tetragonal Ba<sub>2</sub>BrInO<sub>3</sub> (P4/nmm, tetragonal) / GW (G0W0@PBE) / calculated smallest direct gap 3.710 eV
Mg4Zn2S4TeSe (Cm), +1.5% shear strain between [001] and [010] / M06-HF / calculated smallest direct gap 7.861 eV